Calculated properties

According to r²SCAN+rVV10, the (100) face of magnesium tantalate (No. 136) has a surface energy of 1.52 J/m².

According to r²SCAN, the (20-21) face of 6H-perovskite Ru2InBa3O9 (remark: may be polar) has a surface energy of 1.02 J/m².

According to r²SCAN, the (01-15) face of Y4As3 (No. 166) has a surface energy of 0.82 J/m².

At the r²SCAN+U+rVV10 level, the (10-1) face of orthorhombic lanthanum vanadite shows a surface energy of 1.66 J/m².

At the r²SCAN level, the (112) surface of Lu3CoC4 (Immm) shows a surface energy of 1.49 J/m².

At the r²SCAN level, the (110) surface of quadruple perovskite CaCu3Mn4O12 (Im-3) shows a surface energy of 1.41 J/m².

According to r²SCAN+rVV10, the (211) surface of Zr2Pd (I4/mcm) has a surface energy of 1.94 J/m².

According to r²SCAN, the (021) face of lanthanum digermanide (No. 63) has a surface energy of 0.49 J/m².

At the r²SCAN level, the (11-22) face of Ga3Zr5C (No. 193) shows a surface energy of 1.85 J/m².

At the r²SCAN+rVV10 level, the (010) face of Pt2SrAs2 (No. 14) shows a surface energy of 0.91 J/m².

According to r²SCAN, the (110) face of Ga3Fe5Ge2 (No. 12) has a surface energy of 0.89 J/m².

According to r²SCAN, the (010) face of ReZrHf14O32 (No. 1) has a surface energy of 1.53 J/m².

According to r²SCAN, the (001) face of TaHf4N4 (No. 87) has a surface energy of 1.78 J/m².

According to r²SCAN, the (110) face of Al16Pd7Ti6 (No. 225) has a surface energy of 1.64 J/m².

At the r²SCAN level, the (001) face of Nd2BaS4 (No. 62) shows a surface energy of 0.58 J/m².

According to r²SCAN, the (100) face of Zr4ReO28P7 (No. 1) has a surface energy of 0.82 J/m².

According to r²SCAN, the (211) surface of HfNi4As2 (P42/mnm) (no spin) has a surface energy of 1.46 J/m².

According to r²SCAN, the (121) face of Pd3NiS4 (No. 84) (treated as non-magnetic) has a surface energy of 0.91 J/m².

At the r²SCAN level, the (001) face of magnesium selenite (No. 62) shows a surface energy of 0.35 J/m².

At the r²SCAN level, the (10-11) surface of HfRuP (P-62m) shows a surface energy of 2.06 J/m².

According to r²SCAN, the (0001) face of NiGeTeO6 (No. 163) (remark: may be polar) has a surface energy of 1.83 J/m².

According to r²SCAN, the (111) face of Zn16GeSi16Sb31 (No. 5) has a surface energy of 0.68 J/m².

At the r²SCAN level, the (213) face of Sn2CuCoHf2 (No. 122) (treated as non-magnetic) (remark: may be polar) shows a surface energy of 2.02 J/m².

According to r²SCAN, the (110) face of Pt2ErSi (No. 62) has a surface energy of 1.53 J/m².